1. hydroxylated α-quartz SiO2(10-10) with 7.6 vicinal silanols nm⁻², etch step (*O)3SiF + HF(g) → (*O)2SiF2 + *OH (HF breaking the Si-O back bond), simulation cell of 1.31 nm²: rev-vdW-DF2//r2SCAN+rVV10 (remark: r2SCAN+rVV10 missed its lab check on barriers; a lower path may exist) Ea (from the adsorbed state) 1.74 eV, transition-state energy relative to the separated reactants 1.09 eV, Ea (reverse) 1.43 eV